Calculations on Ge_{Si}-Sn_{Si} in alpha-quartz SiO2 (P3221) (charge 0, atom: O with 1 Ge at 1.74 Å and 1 Sn at 1.92 Å, 1.7 Å from the defect) with DFT (r2SCAN) yield an O Bader charge q (ground state) of -1.25 e and a change in O Bader charge relative to the perfect crystal of 0.38 e.